Computed values

With r²SCAN, we obtain for O replacing Sb in cubic gallium(III) antimonide (q = -1, O displaced from the lattice site after relaxation) an on-site IFC of O (softest axis) of 2.5 eV/Å², an on-site force constant of O along the intermediate principal axis of 10.1 eV/Å² and an on-site force constant of O along the stiffest direction of 12.1 eV/Å².